MgSc₃Pt₂ (No. 123) was studied in r2SCAN+SOC, where its density of states within about 0.2 eV of the Fermi level equals 0.591 states/eV per atom.
InAl₂P₃ (No. 71) was studied in WC, where its density of states within about 0.2 eV of the Fermi level equals 0.448 states/eV per atom.